{"formula": "cubic titanium nickel germanide (Ti₆Ni₁₆Ge₇)", "sg": "Fm-3m, cubic", "case": "Mo dopant on a Ti site (Mo_Ti), 1 in 6", "xc": "GGA-PBEsol", "substitution energy [eV]": 1.61}